crystal  space group  functional  density [g cm⁻³]  formation energy ΔEcp relative to the most competing phases [meV atom⁻¹]  cohesive energy of the solid [eV per atom]  density of states at the Fermi energy [per eV per atom]
ZrRu4Ga3  R-3m  r2SCAN  10.14  10  5.41  0.70